First-principles data

GaAl7N8 [Cm], S on N's site, an ordered alloy, on the 4b site with 4 Al neighbours at a mean 1.89 Å by DD-RSH-CAM => distance from the S atom to its nearest neighbour, Al (charge +1) 2.21 Å, displacement of the S atom from the lattice site (charge +1) 0.04 Å, distance from the S atom to its nearest neighbour, Al (charge 0) 2.22 Å, displacement of the S atom from the lattice site (charge 0) 0.09 Å
yttrium aluminum garnet (YAG), substitutional sulfur impurity at the oxygen site by HSE => distance from the S atom to its nearest neighbour, Al (charge 0) 2.12 Å, displacement of the S atom from the lattice site (charge 0) 0.23 Å
InAl7N8 [Cm], substitutional sulfur impurity at the nitrogen site, an ordered alloy, on the 2a site with 4 Al neighbours at a mean 1.94 Å by HSE => distance from the S atom to its nearest neighbour, Al (charge +1) 2.25 Å, displacement of the S atom from the lattice site (charge +1) 0.07 Å